{"formula": "ZnMg2O3", "sg": "P-3m1, #164", "case": "Bi(Mg) center (site 3 of 3), substituted fraction x = 1/16", "xc": "r²SCAN", "substitution energy E_sub [eV]": 8.94}